When the etch step (*CH2)(*O)2SiF + HCl(g) → (*CH2)(*O)SiClF + *OH (HCl breaking the Si-O back bond; CH2 in place of one of the site's O neighbours) on α-cristobalite SiO2(101) with 4.9 single silanols per nm² (1.63 nm² cell) is calculated with HSE06-D3(BJ)//r²SCAN+rVV10 (remark: not checked against measurements), the reactant adsorption energy (negative if bound) is -0.38 eV, the energy of reaction (infinitely separated reactants to product) is 0.78 eV and the reaction energy ΔE at the best site identified (product minus isolated reactants) is 0.13 eV.